| Formula | Symmetry | System | Theory | Result |
|---|---|---|---|---|
| Ba$_{2}$MgB$_{2}$S$_{6}$ | C2/m | - | WC | formation energy -1.46 eV per atom |
| La$_{2}$Pd$_{4}$PtAu$_{3}$Ag$_{2}$ | Pm | - | PET-MAD-S 1.6 (machine-learned potential) | bulk modulus 105 GPa |
| NaMgSb | F$\bar{4}$3m | - | WC | formation energy -0.46 eV per atom |
| zinc-blende ZnS | - | +2% uniaxial strain along [110] | LDA | energy relative to the unstrained cell 2.134 meV/atom; uniaxial stress, positive in tension 2.027 GPa |
| Al$_{3}$NAs$_{2}$ | I$\bar{4}$m2 | +0.75% uniaxial strain along [110] | r2SCAN | lattice constant a 3.739 Å; lattice constant c 15.25 Å; density 3.816 g/cm³; mean distance to the nearest neighbour 2.216 Å; shortest distance from Al to its first shell of neighbours 2.042 Å; longest distance from Al to its first shell of neighbours 2.390 Å |
| K$_{2}$SeCl$_{4}$ | I4/mmm | on the lattice of K2TeCl4 | PBEsol | lowest optical phonon at the zone centre (negative if imaginary) 51.98 cm⁻¹ |
| Ba$_{3}$Y$_{4}$O$_{9}$ | R$\bar{3}$ | on the lattice of Ba3In4O9 | r2SCAN | lowest optical phonon at the zone centre (negative if imaginary) -163.1 cm⁻¹; mean electronic relative permittivity 4.022; long-wavelength refractive index (mean over directions) 2.006; birefringence (extraordinary less ordinary index) 0.022 |
| BaSrLaTaO$_{6}$ | R3 | - | r2SCAN | electron effective mass 0.86 electron masses |
| VSSe | P6$_{3}$mc | - | r2SCAN+D3(BJ)+SOC | density of states within about 0.2 eV of the Fermi level 0.480 states/eV per atom; largest spin moment on one atom 1.234 μB; largest orbital moment on one atom, in size 0.014 μB |
| Ti$_{2}$PdAl$_{3}$ | R$\bar{3}$m | - | HSE12s | calculated band gap 0.00 eV |
| BeZnS2 | P-4m2 | - | LAK | volume 17.4 Å³ per atom |
| Ir$_{2}$CuZn | P4mm | +0.75% uniaxial strain along [100] | PBEsol | volume 13.3 Å³ per atom |
| Sr2TaNbF14 | Pm | +1.5% biaxial strain in the (001) plane | r2SCAN | calculated smallest direct gap 5.470 eV |
| Ag$_{5}$Cu | Pmmm | - | HSE06 | volume 16.8 Å³ per atom |
| TaSb$_{2}$N$_{3}$ | P4/mmm | - | r2SCAN | formation energy 0.69 eV per atom |
| SrH$_{2}$PbO$_{2}$BrCl | Cm | - | HSE06 | mean distance from Br to its 2 nearest neighbours 2.821 Å; mean distance from Cl to its 2 nearest neighbours 2.757 Å |